Formula & Space group & System & Method & Remark & DD-RSH-CAM depth of the defect's deepest level from the nearer band edge [eV] & DD-RSH-CAM donor level of H$_{i}$ below the conduction band minimum [eV] \\
\hline
Na$_{3}$Cd$_{2}$SbO$_{6}$ & #70 & hydrogen interstitial (H$_{i}$) & a hydrogen-like model (on r2SCAN's band mass) & a hydrogen-like estimate & 0.04 & 0.04 \\